We ran HSE06@PBE on the (110) face of HfSnS<sub>4</sub> in Imma (slab thickness = 7.8 Å) and found that its computed minimum vertical band gap is 1.707 eV.